Calculations on Sc4RhAgAu2 (space group R-3m) with r²SCAN yield a permittivity at 633 nm (ε1) of -3.8 and a permittivity at 633 nm (ε2) of 6.9.
With HSE, we obtain for monoclinic PbAg7F12 (space group Cm) a calculated band gap of 0.00 eV.
Calculations on Mg16AgAl12 (space group R3m) with r²SCAN yield an electrons per atom (filled shells, Ag 4d) of 9.8, a band centre from the Fermi level (filled shells, Ag 4d) of -5.51 eV, an electrons per atom (filled shells, Al 3p) of 3.0 and a band centre from the Fermi level (filled shells, Al 3p) of -3.26 eV.
With r²SCAN, we obtain for monoclinic ordered ScIrGa0.5Al1.5 (space group Cm) a mean Bader charge (Sc) of 1.62 e, a mean Bader charge (Ir) of -3.63 e, a mean Bader charge (Ga) of -0.22 e and a mean Bader charge (Al) of 1.41 e.